Computed values

formula, system, theory, remark, ¹¹⁵In nuclear quadrupole coupling constant (C_Q) [MHz]
a-InGaZnO₄ model prepared by cooling at 270 K/ps, "In atom (bonded to 5 O; 2.80 Å from the defect) at an O vacancy (charge +2; the missing O was bonded to 3 In and 1 Ga; nearest metals In at 2.0 Å, In at 2.2 Å, Ga at 2.8 Å, In at 2.8 Å and In at 3.5 Å)", HSE06 on r2SCAN geometries, "such values missed their lab check, which had only other elements; a learned potential made the glass; the structure isn't a minimum in HSE06; includes a lasting rearrangement of the glass", 340